Computed values

formula; symmetry; functional; result
Y2Rh4ZnGe3; P-4m2; r2SCAN meta-GGA; "average partial charge on yttrium by Bader partitioning 1.81 e; average partial charge on rhodium by Bader partitioning -0.94 e; average partial charge on zinc by Bader partitioning 0.21 e; average partial charge on germanium by Bader partitioning -0.03 e"
CaNi4O8; R-3m; r2SCAN+U; "average partial charge on calcium by Bader partitioning 1.66 e; average partial charge on nickel by Bader partitioning 1.48 e; average partial charge on oxygen by Bader partitioning -0.95 e"
Sc₃ZrP₄; Cmmm, No. 65; r2SCAN meta-GGA; "average partial charge on scandium by Bader partitioning 1.69 e; average partial charge on zirconium by Bader partitioning 1.85 e; average partial charge on phosphorus by Bader partitioning -1.73 e"
FeRh₂Zn; P4/mmm, No. 123; r2SCAN meta-GGA; "average partial charge on iron by Bader partitioning 0.74 e; average partial charge on rhodium by Bader partitioning -0.58 e; average partial charge on zinc by Bader partitioning 0.42 e"
Y₈GaTe₄Se₃; R3̄m, No. 166; r2SCAN+rVV10; "average partial charge on yttrium by Bader partitioning 1.66 e; average partial charge on gallium by Bader partitioning -2.32 e; average partial charge on tellurium by Bader partitioning -1.47 e; average partial charge on selenium by Bader partitioning -1.70 e"
Ti₄Ni₂C; Fd3̄m, No. 227; r2SCAN meta-GGA; "average partial charge on titanium by Bader partitioning 1.33 e; average partial charge on nickel by Bader partitioning -1.59 e; average partial charge on carbon by Bader partitioning -2.14 e"
TiMoAuAl; Pmmm; r2SCAN meta-GGA; "average partial charge on titanium by Bader partitioning 1.34 e; average partial charge on molybdenum by Bader partitioning -0.51 e; average partial charge on gold by Bader partitioning -2.02 e; average partial charge on aluminum by Bader partitioning 1.20 e"
Ca₂Zn₃InGa₄; P4̄m2, No. 115; r2SCAN meta-GGA; "average partial charge on calcium by Bader partitioning 1.40 e; average partial charge on zinc by Bader partitioning -0.31 e; average partial charge on indium by Bader partitioning -0.06 e; average partial charge on gallium by Bader partitioning -0.45 e"
Mg5In2Ga2; Cmce; r2SCAN meta-GGA; "average partial charge on magnesium by Bader partitioning 1.45 e; average partial charge on indium by Bader partitioning -1.36 e; average partial charge on gallium by Bader partitioning -2.28 e"
Hf₂TiPd₃; Cmmm, No. 65; r2SCAN meta-GGA; "average partial charge on hafnium by Bader partitioning 1.65 e; average partial charge on titanium by Bader partitioning 1.16 e; average partial charge on palladium by Bader partitioning -1.48 e"
SrAg₃Au₉; C2/m, No. 12; r2SCAN meta-GGA; "average partial charge on strontium by Bader partitioning 1.51 e; average partial charge on silver by Bader partitioning 0.18 e; average partial charge on gold by Bader partitioning -0.23 e"
Y₃Ru₃Ge₂Si; P6̄2m, No. 189; r2SCAN meta-GGA; "average partial charge on yttrium by Bader partitioning 1.66 e; average partial charge on ruthenium by Bader partitioning -0.85 e; average partial charge on germanium by Bader partitioning -1.26 e; average partial charge on silicon by Bader partitioning 0.11 e"
Rb₂NbCl₆; Fm3̄m, No. 225; r2SCAN+rVV10; "average partial charge on rubidium by Bader partitioning 0.88 e; average partial charge on niobium by Bader partitioning 2.20 e; average partial charge on chlorine by Bader partitioning -0.66 e"
BaCu₄TiO(PO₄)₄; P42₁2, No. 90; r2SCAN+U; "average partial charge on barium by Bader partitioning 1.74 e; average partial charge on copper by Bader partitioning 1.30 e; average partial charge on titanium by Bader partitioning 2.37 e; average partial charge on phosphorus by Bader partitioning 3.88 e; average partial charge on oxygen by Bader partitioning -1.46 e"
Ba₂CaSn₆; P3̄m1, No. 164; r2SCAN meta-GGA; "average partial charge on barium by Bader partitioning 1.21 e; average partial charge on calcium by Bader partitioning 1.34 e; average partial charge on tin by Bader partitioning -0.63 e"
Cs₂Se (caesium selenide); Fdd2, No. 43; r2SCAN+rVV10; "average partial charge on cesium by Bader partitioning 0.74 e; average partial charge on selenium by Bader partitioning -1.47 e"
Hf₂ZrCo₄As₄; Pm, No. 6; r2SCAN meta-GGA; "average partial charge on hafnium by Bader partitioning 1.62 e; average partial charge on zirconium by Bader partitioning 1.62 e; average partial charge on cobalt by Bader partitioning -0.21 e; average partial charge on arsenic by Bader partitioning -1.00 e"
SrLaON; R3m, No. 160; r2SCAN meta-GGA; "average partial charge on strontium by Bader partitioning 1.49 e; average partial charge on lanthanum by Bader partitioning 1.86 e; average partial charge on oxygen by Bader partitioning -1.49 e; average partial charge on nitrogen by Bader partitioning -1.86 e"
V₂RhPt; P4/mmm, No. 123; r2SCAN meta-GGA; "average partial charge on vanadium by Bader partitioning 1.09 e; average partial charge on rhodium by Bader partitioning -0.81 e; average partial charge on platinum by Bader partitioning -1.37 e"
CaPtGa3; Cmcm; r2SCAN meta-GGA; "average partial charge on calcium by Bader partitioning 1.43 e; average partial charge on platinum by Bader partitioning -1.40 e; average partial charge on gallium by Bader partitioning -0.01 e"
Pt₂Cu₃Zn; Cmmm, No. 65; r2SCAN meta-GGA; "average partial charge on platinum by Bader partitioning -0.62 e; average partial charge on copper by Bader partitioning 0.25 e; average partial charge on zinc by Bader partitioning 0.51 e"
La5Y2In4; P2/m; r2SCAN meta-GGA; "average partial charge on lanthanum by Bader partitioning 0.80 e; average partial charge on yttrium by Bader partitioning 1.23 e; average partial charge on indium by Bader partitioning -1.61 e"
Mn₁₇S₁₈; R3̄m, No. 166; r2SCAN meta-GGA; "average partial charge on manganese by Bader partitioning 1.26 e; average partial charge on sulfur by Bader partitioning -1.19 e"
CeScSi-type TbTiGe; -; r2SCAN meta-GGA; "average partial charge on terbium by Bader partitioning 1.37 e; average partial charge on titanium by Bader partitioning 0.74 e; average partial charge on germanium by Bader partitioning -2.10 e"